We ran DFT (r2SCAN) on Ta₄AuC₂S (space group P6̄m2) and found that its reflectance (λ = 450 nm) is 49 %, its reflectance (λ = 550 nm) is 55 %, its reflectance (λ = 633 nm) is 59 % and its reflectance (λ = 650 nm) is 61 %.
We ran DFT (r2SCAN) on Pd₃Sn₂ (space group Ibam) and found that its reflectance (λ = 450 nm) is 56 %, its reflectance (λ = 550 nm) is 58 %, its reflectance (λ = 633 nm) is 59 % and its reflectance (λ = 650 nm) is 61 %.